Simulation summary

## SnWO5 (Pm), -1.2% uniaxial strain along [100]
DFT (PBE) results
energy relative to the unstrained cell: 1.026 meV/atom
uniaxial stress, positive in tension: -1.949 GPa